Ag₄S₃O₃ (No. 1), +2% biaxial strain parallel to (100), zero out-of-plane strain; LAK; computed minimum direct energy gap: 0.334 eV
Cs₂YbCl₄ (No. 139), ε_biax = +0.75% in the (001) plane; r2SCAN; computed minimum direct energy gap: 0.729 eV